DFT results

compound & symmetry & method & calculated energy band gap [eV] & expt. \\
\hline
Ca2FeCrO5 & No. 26 & r2SCAN+U & 1.59 & - \\
WTeSe & Pnnm & r²SCAN & 1.20 & - \\
AlPaO4 & No. 141 & HSE06 & 4.64 & - \\
Si2S3 & No. 162 & r2SCAN+rVV10 & 2.73 & - \\
MoZn4In7Sn4P16 & No. 81 & HSE06 & 0.83 & - \\
Ca5O4S & No. 166 & HSE06 & 2.95 & - \\
HfPbB & No. 164 & r²SCAN & 0.00 & - \\
V2SiO4 & Pmma & r²SCAN & 0.95 & - \\
Cu16Zn7GeSi8Te16S16 & P2 & r2SCANh & 1.57 & - \\
PbCdI4 & No. 14 & r2SCAN+rVV10 & 3.02 & - \\
TlCd2O2(BO3) & No. 12 & HSE06 & 1.51 & - \\
Sr5MgAl2(BO3)6 & No. 148 & r²SCAN & 5.39 & - \\
RbInO2 & C2/c & HSE06 & 3.25 & - \\
NaSn2Sb2 & No. 12 & r2SCAN+rVV10 & 0.00 & - \\
HgZn3P8 & Pc & HSE06 & 1.35 & - \\
Hf3Ta2Si3N & P63/mcm & r²SCAN & 0.00 & - \\
Sb4Si3O12 & No. 220 & HSE06 & 5.36 & - \\
Y4PoTe5 & No. 8 & HSE06 & 1.04 & - \\
TiGaSb & No. 129 & r²SCAN & 0.00 & - \\
GdPd15Se31Cl & No. 1 & HSE06 & 0.70 & - \\
AuReN2 & R-3m & r²SCAN & 0.00 & - \\
chalcopyrite LiGaTe2 & - & DD-RSH-CAM with spin-orbit coupling & 2.68 & band gap = 2.31 eV (chalcopyrite) \\
WS2 & No. 194 & HSE06+D3 & 1.29 & band gap = 1.4 eV (indirect, bulk) \\
Bi2GeTeO8 & I-4 & r²SCAN & 2.10 & - \\